Formula & Case & Method & Remark & ¹¹⁵In nuclear quadrupole coupling constant (C_Q) [MHz] \\
\hline
amorphous InGaZnO$_{4}$ & In atom (bonded to 5 O; 3.92 Å from the defect) at interstitial H (charge -1; as a hydroxyl; nearest metals Ga at 2.5 Å, Ga at 2.7 Å, In at 2.7 Å, Zn at 2.7 Å and Ga at 2.8 Å) & LAK on r²SCAN geometries & such values missed their lab check, which had only other elements; a learned potential made the glass; it may ionize in a larger cell; metals trap two of the electrons, and in HSE06 such forms are almost never as stable as charge +1; includes a lasting rearrangement of the glass; the sign means little, as η is near 1 & 55 \\